Simulation summary

formula & symmetry & system & theory & remark & ¹⁴N HFC principal value A$_{ii}$ (lowest in magnitude) [MHz] & nitrogen-14 hyperfine interaction tensor eigenvalue with the middle absolute value [MHz] & A(¹⁴N) principal value (largest in magnitude) [MHz] & core spin-polarisation contribution to the ¹⁴N Fermi contact term [MHz] \\
\hline
beta-silicon nitride & P6$_{3}$/m, No. 176 & substitutional Ge impurity at the N site, charge -2, spin 1/2, on the N site with 3 Si at a mean 1.74 Å, about Cs symmetry, nucleus: N with 3 Si at 1.72 to 1.76 Å, 3.09 Å from the atom with the most spin & HSE06 & this charge is never the stable one & 27.1 & 27.3 & 32.5 & -0.97 \\
wurtzite GaN & P63mc & interstitial Fe, charge +2, spin 2, about Cs symmetry, nucleus: N with 1 Fe at 1.93 Å and 4 Ga at 1.99 to 2.20 Å, 1.93 Å from the atom with the most spin & HSE06 & - & 4.21 & 4.53 & 4.89 & -2.17 \\
boron nitride & F$\bar{4}$3m, No. 216 & vacancy on the B sublattice, charge -2, spin 1/2, about C3v symmetry, nucleus: N with 3 B at 1.47 to 1.48 Å, 2.77 Å from the atom with the most spin, mean of 3 alike & HSE06 & - & 2.86 & 2.87 & 11.5 & -2.61 \\
aluminum nitride & - & complex of a substitutional B impurity at the Al site and a vacancy on the Al sublattice, charge -2, spin 1/2, about C1 symmetry, nucleus: N with 4 Al at 1.88 to 1.90 Å, 2.91 Å from the atom with the most spin & HSE06 & - & 1.24 & 1.25 & 5.43 & -1.20 \\
sinoite (disilicon dinitride oxide) & - & complex of a substitutional Al impurity at the Si site and an interstitial H atom, charge -1, spin 1/2, about C1 symmetry, nucleus: N with 3 Si at 1.71 to 1.74 Å, 2.55 Å from the atom with the most spin & HSE06 & this charge is never the stable one & 4.25 & 4.26 & 10.0 & -1.65 \\